[TASK] near-interface H_i at the GaAs(001)/pseudomorphic Al0.25Ga0.75As interface, 2.8 Å into the Al0.25Ga0.75As from interface 1, bonded to 1 As + 1 Ga at charge +1, bonded to 1 Al at charge -1 (remark: one site in one model; a metastable level in HSE06; the same calculation in HSE06 missed its lab check): E_t − E_v (0/-1), GaAs = 0.05 eV
[HISS] As dangling bond (backed by two Ga) with O in place of the As near the interface of Al2O3 on As-terminated GaAs(001), d = 0.7 Å into GaAs, interface 1: upper As-term. GaAs(001)/Al2O3 (remark: one site in one model; a metastable level in HSE06; the carrier is trapped on other atoms nearby; the same calculation in HSE06 missed its lab check): E_t − E_v (+1/0), GaAs = 0.10 eV
[r2SCAN] interstitial H near the HfO2/GaAs(001) interface, the GaAs being Ga-terminated, 2.5 Å into the GaAs from interface 2, the lower cation-terminated (001) face of GaAs against HfO2, bonded to 1 As at charge +1, bonded to 1 Ga at charge -1 (remark: one site in one model; a metastable level in HSE06; its depth differs with its charge; the same calculation in HSE06 missed its lab check): E_t − E_v (0/-1), GaAs = 0.56 eV